Within HSE06-D3(BJ)//r2SCAN+rVV10, the reaction Si-H* + Si2Cl6 → Si-Si(SiCl3)Cl2* + HCl (ligand exchange on a hydrogen-ended surface; SiCl3 = trichlorosilyl) on Si(100)-(2×1), with one H on each dimer atom (1.18 nm² cell) (remark: not checked against measurements) is found to have an activation energy with respect to the adsorbed reactant of 1.87 eV, an apparent activation energy (TS relative to the separated reactants) of 1.18 eV, a reverse activation barrier measured from the adsorbed final state of 1.16 eV and an energetic span δE, max(Ej − Ei) with state j after state i, desorption included of 1.87 eV.
The reaction OH* + PhPO3H2 → C6H6O3P* + H2O (PhPO3H2 = phenylphosphonic acid) on amorphous SiO2 with 4.1 OH/nm² (1.45 nm² periodic slab model) was studied in r2SCAN+rVV10 (remark: this method missed its lab check on barriers; one patch of a glass that a learned potential made; the slab has a lower form), where its energy barrier with respect to the adsorbed state equals 0.82 eV and its apparent barrier (transition state vs. separated reactants) equals -0.86 eV.
Within ωB97M-V//r2SCAN+rVV10 with a CCSD(T) cluster correction, the etch step (*Ge)2(*SiH)GeH + HF(g) + H2O(g) → (*Ge)2(*SiH)GeF + H2(g) + H2O(g) (HF replacing H, with H2O as the proton's relay) on H-terminated Si0.5Ge0.5(100)-(2×1) surface with one H per dimer atom (in-plane supercell area: 1.22 nm2) (remark: r2SCAN+rVV10 missed its lab check on barriers; one random arrangement of the alloy) is found to have a reaction barrier with respect to the adsorbed reactant of 1.98 eV, an energy of the transition state relative to the isolated reactants of 1.31 eV, a reverse reaction barrier with the products still adsorbed of 2.04 eV and a highest overall barrier between any state and a later state, with the desorption step counted of 1.98 eV.
Within r2SCAN+rVV10, the reaction RuCpEt(CO)2 → Ru(C5H5)Et(CO)* + CO (RuCpEt(CO)2 = dicarbonyl(cyclopentadienyl)(ethyl)ruthenium) on β-Si3N4(0001) with 6.0 OH and 6.0 NH per nm² (1.50 nm² cell) (remark: this method missed its lab check on barriers; the slab has a lower form) is found to have an energy barrier with respect to the adsorbed state of 2.18 eV and an apparent barrier (transition state vs. separated reactants) of 1.43 eV.
The reaction GeH3* → GeH2* + H* (decomposition of an adsorbed fragment; the group's H moves to a surface Si atom that is three or more bonds from its site, and its Ge atom bonds to a surface Si atom that is two bonds from its site) at the two atoms of one dimer (Si-GeH3 and Si-H) on otherwise clean Si(001)-2×1, with one P atom just under the site (2.36 nm² cell) was studied in r2SCAN+rVV10 (remark: this method missed its lab check on barriers; a bare dimer is flat rather than buckled in some state; its electronic state is in doubt), where its ΔE‡ equals 0.63 eV and its energy barrier of the reverse step equals 1.74 eV.
The reaction O-H* + HfCl4 → O-HfCl3* + HCl (first ligand exchange) on hydroxyl-terminated α-Al2O3(0001), 15.3 bridging OH per nm² (1.37 nm² simulation cell) was studied in HSE06-D3(BJ)//r2SCAN+rVV10 (remark: r2SCAN+rVV10 missed its lab check on barriers), where its activation energy with respect to the adsorbed reactant equals 1.15 eV and its apparent activation energy (TS relative to the separated reactants) equals -1.79 eV.
Within r2SCAN+rVV10, the reaction PH3(g) → PH2* + H* (dissociative adsorption; PH2 goes to the Ge atom and H to the Sn atom) at the two atoms of one dimer (bare Ge and bare Sn) on Ge(001)-(2×1):H surface, apart from the reacting sites (2.56 nm² simulation cell) (remark: this method missed its lab check on barriers) is found to have an activation energy with respect to the adsorbed reactant of 0.98 eV, an apparent activation energy (TS relative to the separated reactants) of -0.05 eV and an energy barrier of the reverse step of 1.31 eV.
The reaction OH* + Si(nBu)(OH)3 → C4H11O3Si* + H2O (Si(nBu)(OH)3 = butyltrihydroxysilane) on amorphous HfO2 with 6.7 OH per nm² (1.19 nm² cell) was studied in ωB97M-V//r2SCAN+rVV10 (remark: r2SCAN+rVV10 missed its lab check on barriers; a lower path may exist; one patch of a glass that a learned potential made), where its energy barrier with respect to the adsorbed state equals 0.49 eV and its apparent barrier (transition state vs. separated reactants) equals -1.47 eV.